Calculated properties

Al3SiCN3 in P3m1 | HSE06 | computed E$_{g}$: 4.78 eV
monoclinic GeSbSe in C2/m | HSE06 | computed E$_{g}$: 0.54 eV
tetragonal Pt$_{2}$PbS$_{3}$ in P4$_{1}$2$_{1}$2 | r²SCAN | computed E$_{g}$: 1.38 eV
ZrO2 in Pca21 | HSE06 with spin-orbit coupling | computed E$_{g}$: 5.49 eV; vs experimental value: ZrO2 (phase not stated): band gap = 5.8 eV
Ca2GeS4 in Pnma | r2SCAN+rVV10 | computed E$_{g}$: 2.95 eV
γ-CuI in F-43m | r²SCAN | computed E$_{g}$: 1.67 eV; vs experimental value: band gap = 3.1 eV (approximate value)
trigonal Al$_{7}$BN$_{8}$ in P3m1 | r²SCAN | computed E$_{g}$: 4.46 eV
ScHO in F-43m | r²SCAN | computed E$_{g}$: 3.36 eV
monoclinic CaSrB$_{12}$O$_{8}$N$_{8}$ in C2 | HSE06 | computed E$_{g}$: 6.07 eV
ScZr3Pd4Pt8 in I4/mmm | r²SCAN | computed E$_{g}$: 0.00 eV
cubic TcTa in Pm-3m | r²SCAN | computed E$_{g}$: 0.00 eV
tetragonal AlZnCs$_{2}$As$_{2}$Br in I-4m2 | HSE06 | computed E$_{g}$: 1.16 eV